DFT results

amorphous SiO2 surface with an OH density of 4.1 nm⁻², reaction O-H* + MoOCl4 → O-MoOCl3* + HCl, A = 1.45 nm², P = 10 Pa by transition-state theory on rev-vdW-DF2//r2SCAN+rVV10 (remark: not checked against measurements; one patch of a glass that a learned potential made; the slab has a lower form) → Arrhenius activation energy for desorption of the gaseous product at 250 °C 0.35 eV, log10 of the rate coefficient for desorption of the gaseous product in s⁻¹ at 250 °C 12.5
Cr3Si-type Zr3Hg, structure optimized with r2SCAN by HSE06 + Boltzmann transport with a constant mean free path (remark: the same calculation in r2SCAN missed its lab check) → normal Hall coefficient at 295 K (low field, negative for n-type conduction) 1.39 ×10⁻¹⁰ m³/C